rev-vdW-DF2 gives a (110)-oriented surface of Pb5S3Se2 (space group #139) (film 6.0 angstroms in thickness) (remark: doubtful: it includes the strain energy of another functional's geometry) a specific surface energy of 0.30 J/m^2.